First-principles data

When a nanosheet of Sb2SeTe2 in P2/m (3-layer slab) is calculated with DFT (LDA), the EA is 4.85 eV.